When W on Hf's site next to interstitial O in monoclinic HfO2 [P21/c] (charge +1, spin 1/2, about C1 symmetry, nucleus: Hf with 7 O at 2.05 to 2.27 Å, 3.05 Å from the atom with the most spin) is calculated with PBEsol on HSE06 geometries (remark: this charge is never the stable one; the isotropic part lacks core polarization), the isotropic ¹⁷⁷Hf hyperfine coupling a is -8.85 MHz and the axial ¹⁷⁷Hf hyperfine coupling b (A∥ = a + 2b) is -0.29 MHz. We ran hybrid DFT (HSE06) on Co on Hf's site in HfZrO4 [Pc] (polar orthorhombic phase, Hf and Zr in alternate (001) planes, charge -1, spin 2, about C1 symmetry, nucleus: Hf with 7 O at 2.02 to 2.31 Å, 3.7 Å from the atom with the most spin) (remark: hardly checked against measurements for such a metal; the isotropic part lacks core polarization) and found that its isotropic ¹⁷⁷Hf hyperfine coupling a is 2.13 MHz and its axial ¹⁷⁷Hf hyperfine coupling b (A∥ = a + 2b) is 0.41 MHz.